Task: estimate the DFT-r2SCAN result for La<sub>2</sub>Cu<sub>2</sub>Ag in Immm, no. 71.
Answer: average DOS within approximately ±0.2 eV of the Fermi level 0.638 states/eV per atom

Task: estimate the PET-OMat-S (machine-learned potential) result for LaAu<sub>2</sub>AgGa<sub>2</sub> in P-3m1, no. 164.
Answer: bulk modulus B<sub>0</sub> 82 GPa

Q: What does rVV10 give for HfNbS<sub>4</sub> in P-3m1, no. 164 (+1.6% axial strain in the [1-100] direction)?
A: The calculated band gap is 0.00 eV.

Q: What does PET-OMat-S (machine-learned potential) give for SrB<sub>6</sub> (strontium hexaboride) in Pm-3m, no. 221 (in the CaB<sub>6</sub> lattice)?
A: The isotropic aggregate V<sub>P</sub> is 9.510 km s⁻¹, the transverse elastic wave velocity in the polycrystal is 5.878 km s⁻¹ and the θ<sub>D</sub> from the mean sound velocity is 890.6 K.
In the lab, unstrained SrB6 (Pm-3m) shows a Debye temperature of 889 K.

Task: estimate the DFT-r2SCAN result for Ta<sub>4</sub>Rh in I4/m, no. 87.
Answer: lattice constant a 7.183 Å, unit-cell edge length c 3.321 Å, mass per unit volume 16.03 g/cm^3, mean NN distance 2.802 Å, shortest Ta–neighbor distance in the first coordination shell 2.802 Å and maximum distance from Ta to its first-shell neighbors 2.826 Å

Task: estimate the LAK result for IrAl<sub>8</sub> in I4/mmm, no. 139.
Answer: average DOS within approximately ±0.2 eV of the Fermi level 0.408 states/eV per atom

Task: estimate the DFT-PBEsol result for CsPH in C2/m, no. 12 (in the CsAsH lattice).
Answer: bulk modulus B<sub>0</sub> 8 GPa

Task: estimate the DFT-PBEsol result for MnHgF<sub>2</sub> in C2/m, no. 12 ((001) biaxial strain, ε = +2%).
Answer: maximum distance from Hg to its first-shell neighbors 3.521 Å and strain along the (001) plane normal -3.084 %